Formula	System	Method	Remark	Result
In-Ga-O in the amorphous phase (In:Ga at. ratio 1:2)	O atom (bonded to 1 In and 2 Ga; 3.13 Å from the defect) at an O vacancy (charge +2; the missing O was bonded to 2 In and 1 Ga; nearest metals Ga at 2.1 Å, In at 2.2 Å, In at 2.4 Å, Ga at 2.9 Å and Ga at 3.4 Å)	LAK on r2SCAN geometries	such values missed their lab check; a learned potential made the glass	NQCC C_Q for ¹⁷O 4.39 MHz
Ga2O3 in the amorphous state	O atom (bonded to 3 Ga; 3.71 Å from the defect) at an O vacancy holding one H (charge +1; as H on metal; the missing O was bonded to 3 Ga; nearest metals Ga at 1.8 Å, Ga at 2.1 Å, Ga at 2.4 Å, Ga at 3.2 Å and Ga at 3.5 Å)	LAK on r2SCAN geometries	such values missed their lab check; a learned potential made the glass	NQCC C_Q for ¹⁷O 4.97 MHz
Ga-Zn-O in the amorphous phase (Ga:Zn at. ratio 1:1)	O atom (bonded to 1 Ga and 2 Zn; 3.81 Å from the defect) at an O vacancy with one H 3.9 Å away (charge -1; as H on metal; the missing O was bonded to 3 Ga; the metals nearest to the vacant site are Ga at 1.3 Å, Ga at 1.5 Å, Zn at 1.8 Å, Zn at 3.2 Å and Zn at 3.3 Å)	HSE06 on r2SCAN geometries	such values missed their lab check; a learned potential made the glass; metals trap two of the electrons	NQCC C_Q for ¹⁷O 4.53 MHz
In-Zn-O in the amorphous phase (In:Zn at. ratio 2:1)	O atom (bonded to 2 In and 1 Zn; to 3 In and 1 Zn without the defect; 1.58 Å from the defect) at interstitial H (charge +1; as a hydroxyl; nearest metals In at 2.5 Å, In at 2.6 Å, Zn at 2.7 Å, In at 2.8 Å and Zn at 2.9 Å)	r²SCAN	such values missed their lab check; a learned potential made the glass	NQCC C_Q for ¹⁷O -3.32 MHz; asymmetry parameter η of the electric field gradient tensor 0.80
In-Ga-O in the amorphous phase (In:Ga at. ratio 1:1)	O atom (bonded to 2 In and 1 Ga; 2.96 Å from the defect) (the lower in coupling of 2 such) at interstitial H (charge -1; as H on metal; nearest metals In at 1.8 Å, In at 2.0 Å, Ga at 3.1 Å, Ga at 3.5 Å and Ga at 3.7 Å)	LAK on r2SCAN geometries	such values missed their lab check; a learned potential made the glass; usually not the lowest form at this charge; the sign means little, as η is near 1	NQCC C_Q for ¹⁷O -2.68 MHz
In-Ga-O in the amorphous phase (In:Ga at. ratio 1:5)	O atom (bonded to 3 Ga; 2.79 Å from the defect) at an O vacancy holding one H (charge +1; as H on metal; the missing O was bonded to 3 Ga; nearest metals Ga at 1.9 Å, Ga at 2.1 Å, Ga at 2.4 Å, Ga at 3.4 Å and Ga at 3.6 Å)	HSE06 on r2SCAN geometries	such values missed their lab check; a learned potential made the glass; includes a lasting rearrangement of the glass	NQCC C_Q for ¹⁷O 5.68 MHz
non-crystalline In–Ga–Zn oxide with [In]:[Ga]:[Zn] = 3:1:1	O atom (bonded to 3 In at 2.09 to 2.17 Å), melt-quench model no. 6, without defects	r2SCAN with semicore states	such values missed their lab check; a learned potential made the glass	NQCC C_Q for ¹⁷O 5.34 MHz
Ga-Zn-O in the amorphous phase (Ga:Zn at. ratio 5:1)	O atom (bonded to 3 Ga and 1 Zn; to 3 Ga without the defect; 3.94 Å from the defect) at an O vacancy (charge +2; the missing O was bonded to 2 Ga and 1 Zn; nearest metals Ga at 2.1 Å, Ga at 2.5 Å, Zn at 2.6 Å, Ga at 2.9 Å and Ga at 3.3 Å)	r²SCAN	such values missed their lab check; a learned potential made the glass; includes a lasting rearrangement of the glass	NQCC C_Q for ¹⁷O 4.36 MHz; asymmetry parameter η of the electric field gradient tensor 0.79